Simulation summary

At the r2SCAN meta-GGA level, tantalum at a Σ5 coincidence-site-lattice symmetric tilt boundary in fcc Cu, (210) plane and [001] tilt axis (substituting for Cu, 1.17 solute atoms per nm²) shows a shortest Ta-Cu contact of 2.65 Å, a q_Bader(Ta solute) of 1.24 e and an increase in normal expansion over the pure, solute-free grain boundary of 0.09 Å.